Calculated properties

| formula | space group | case | method | remark | result |
|---|---|---|---|---|---|
| hexagonal C₉Rb | P6/mmm | - | r2SCAN | - | exothermicity of the reaction with Mg(s) 0.00 eV per Mg atom; first-stage gravimetric Mg uptake capacity 0.0 % |
| fcc Pd(100)/monoclinic Ga₂O₃(100), coincidence cell 2 | - | - | r2SCAN+rVV10 | - | minimum distance across the interface d_min 2.31 Å; dipole potential step across the interface 0.435 eV |
| trigonal CsLuNb₂O₈Rb₂ | P-3m1 | (0001)-oriented surface | r2SCAN | - | ionization energy 6.2 eV |
| cubic CaO(100)/rhombohedral TlErS₂(0001) | - | - | r2SCAN+rVV10 | - | W_sep 0.229 J m-2; minimum distance across the interface d_min 3.20 Å; dipole potential step across the interface -0.356 eV |
| orthorhombic Cr₃GeTa₂ | Cmcm | - | r2SCAN | - | net magnetic moment μ 0.0 Bohr magnetons per atom |
| trigonal MgCl₂(0001)/orthorhombic Zn₂SnO₄(011) [spinel (111)], coincidence cell 2 | - | - | r2SCAN+rVV10 | - | W_sep 0.247 J m-2; minimum distance across the interface d_min 3.20 Å; dipole potential step across the interface -0.209 eV |
| P63/mmc Ru(0001) on P42/mnm ZnSb2O6(101) | - | - | r2SCAN+rVV10 | this method failed a lab check: work of separation | W_sep 1.74 J m-2 |
| Pnma ZrPtGe(100) on Pnma CaZrO3(001) | - | - | r2SCAN+rVV10 | this method failed a lab check: work of separation | W_sep 2.15 J m-2 |
| Fm-3m Al(111) on I41/amd YPO4(110) | - | - | r2SCAN+rVV10 | - | minimum distance across the interface d_min 1.95 Å; dipole potential step across the interface 0.639 eV |
| trigonal MgBe₂N₂(10-11)/rock-salt MgO(100) | - | - | r2SCAN+rVV10 | - | W_sep 1.70 J m-2; minimum distance across the interface d_min 1.70 Å; dipole potential step across the interface 1.34 eV |
| cubic SrO(100)/cubic CaO(100) stack | - | - | r2SCAN+rVV10 with HSE06 band edges | - | valence band offset ΔEv (positive if lower in the substrate) 0.0739 eV; conduction band offset ΔEc (positive if lower in the substrate) -0.463 eV |
| Fm-3m MgS(100) on R-3c InF3(10-11), fit 2 | - | - | r2SCAN+rVV10 | - | W_sep 1.01 J m-2; minimum distance across the interface d_min 1.91 Å; dipole potential step across the interface -3.09 eV |
| F-43m ZnSe(110) on Fm-3m CaO(100) | - | - | r2SCAN+rVV10 with HSE06 band edges | - | valence band offset ΔEv (positive if lower in the substrate) 0.555 eV; conduction band offset ΔEc (positive if lower in the substrate) -2.42 eV |
| Si₁₋ₓGeₓ (x = 0.96875)/Si₁₋ₓSnₓ (x = 0.125) heterojunction, (001) orientation, at the in-plane lattice constant of Si | - | - | HSE06 + SOC | - | conduction band offset ΔEc (positive if lower in the first layer) -0.404 eV; valence band offset ΔEv (positive if lower in the second layer) 0.521 eV; calculated band gap of the first layer 0.483 eV; calculated band gap of the second layer 0.600 eV |
| monoclinic Pt₆Si₅(001) on hexagonal GaS(0001) | - | - | r2SCAN+rVV10 with HSE06 band edges | this method failed a lab check: a barrier's change between two metals on one substrate | ΦBn 0.322 eV; ΦBp 1.96 eV |
| hexagonal Mg(0001)/bcc Nb(110) | - | - | r2SCAN+rVV10 | - | W_sep 2.59 J m-2; minimum distance across the interface d_min 2.96 Å; contact potential across the interface -0.785 eV |
| trirutile MgSb₂O₆(001)/tetragonal BaS₃(001), coincidence cell 2 | - | - | r2SCAN+rVV10 | - | W_sep 1.28 J m-2; minimum distance across the interface d_min 1.59 Å; dipole potential step across the interface 0.492 eV |
| fcc Cu(111)/orthorhombic NbB(001) | - | - | r2SCAN+rVV10 | - | W_sep 3.55 J m-2; minimum distance across the interface d_min 2.10 Å; contact potential across the interface 1.48 eV |
| monolayer PtSeTe stacked on monolayer MoₓW₁₋ₓS₂ (x = 0.25) | - | - | r2SCAN+rVV10 | - | interlayer binding energy 15.9 meV Å⁻²; interlayer distance d 3.62 Å; interlayer dipole step -0.0891 eV |
| P-3m1 MgCl2(0001) on F-43m ZnSe(110) | - | - | r2SCAN+rVV10 with HSE06 band edges | - | valence band offset ΔEv (positive if lower in the substrate) -2.82 eV; conduction band offset ΔEc (positive if lower in the substrate) 1.84 eV |
| orthorhombic Be₂Ni₂OsTm | Cmmm | - | LDA | - | B0 184 GPa |
| Fm-3m CaTe(100) on I4/mcm SrS2(100), fit 2 | - | - | r2SCAN+rVV10 | - | W_sep 0.609 J m-2; minimum distance across the interface d_min 2.87 Å; dipole potential step across the interface -0.246 eV |
| cubic SrO(100)/cubic BeSe(100) | - | - | r2SCAN+rVV10 | - | W_sep 1.74 J m-2; minimum distance across the interface d_min 1.53 Å; dipole potential step across the interface -3.20 eV |
| tetragonal Cu₂ZnGeS₄(103)/tetragonal CuGaS₂(103) stack, coincidence cell 2 | - | - | r2SCAN+rVV10 with HSE06 band edges | - | valence band offset ΔEv (positive if lower in the substrate) 0.0849 eV; conduction band offset ΔEc (positive if lower in the substrate) -0.437 eV |